Simulation summary

formula & space group & system & functional & remark & result \\
\hline
Sc$_3$Ru$_2$Al & P4/mmm & - & hybrid DFT (HSE06) & - & min. optical phonon freq. at Γ (imag. as negative) 116.4 cm-1 \\
Na$_2$InSbI$_6$ & R3 & - & DFT-LDA & doubtful: it includes the strain energy of another functional's geometry & E$_{form}$ -0.98 eV/atom \\
Pb4Cd2Se3S3 & C2 & - & DFT (r2SCAN) & doubtful & direction-averaged optical dielectric constant 12.84; long-wavelength index of refraction (isotropic average) 3.584 \\
InAl$_5$ & P4/mmm & - & DFT (PBEsol) & without LO-TO splitting & highest Γ-point phonon frequency 309 cm-1 \\
LaSc$_3$O$_6$ & R$\bar{3}$ & fixed YSc$_3$O$_6$ cell & hybrid DFT (HSE06) & - & calculated bandgap 5.79 eV \\
CrCuTe4 & P2/m & +3% biaxial strain in the (100) plane & DFT (r2SCAN) & - & a 5.551 Å; b-axis length 4.088 Å; unit-cell parameter c 7.455 Å; ρ 6.144 g/cm3; average nearest-neighbor distance ⟨d$_{NN}$⟩ 2.686 Å; shortest Cu nearest-neighbour distance 2.599 Å \\
MoHf$_2$C$_3$ & P3m1 & - & hybrid DFT (HSE06) & - & DOS within ~0.2 eV of E$_F$ 0.472 states/eV per atom; arithmetic mean of the Voigt and Reuss shear moduli 52.35 GPa; aggregate Young's modulus Y (VRH) 143.9 GPa; elastic modulus C$_{11}$ 273.9 GPa; elastic modulus C$_{12}$ 154.8 GPa; elastic modulus C$_{13}$ 136.2 GPa \\
SrCaMgGa & F$\bar{4}$3m & - & OFR2 & - & E$_{form}$ -0.21 eV/atom \\
Cu$_2$CdSnS$_2$Te$_2$ & Fmm2 & at a pressure of 0.5 GPa & HSE12s & - & calculated bandgap 0.64 eV \\
RbPN$_2$ & Fd$\bar{3}$m & - & hybrid DFT (HSE06) & - & calculated bandgap 4.40 eV \\
Mo$_3$Rh$_2$Pt & P4/mmm & - & DFT (PBEsol) & - & DOS within ~0.2 eV of E$_F$ 0.607 states/eV per atom; arithmetic mean of the Voigt and Reuss shear moduli 164.9 GPa; aggregate Young's modulus Y (VRH) 418.1 GPa; elastic modulus C$_{11}$ 609.0 GPa; elastic modulus C$_{12}$ 85.21 GPa; elastic modulus C$_{13}$ 204.7 GPa \\
Ti$_3$SbGa$_2$N$_2$ & P3m1 & - & DFT (PBEsol) & - & min. optical phonon freq. at Γ (imag. as negative) -57.76 cm-1 \\
Ag2SiTe3 & C2/c & - & DFT (PBEsol) & - & cell volume per atom 31.1 Å^3/atom \\
Sr3PbSe4 & P4/mmm & +1% biaxial strain in the (001) plane & SevenNet-0+D3(BJ) (machine-learned potential) & - & strain energy 1.981 meV/atom; mean in-plane stress σ$_∥$ (positive = tensile) 1.034 GPa \\
Ti$_2$NbSi$_2$ & P4/mbm & - & hybrid DFT (HSE06) & - & DOS within ~0.4 eV of E$_F$ 0.364 states/eV per atom \\
Zr2InC & R3m & - & hybrid DFT (HSE06) & without LO-TO splitting & highest Γ-point phonon frequency 588 cm-1 \\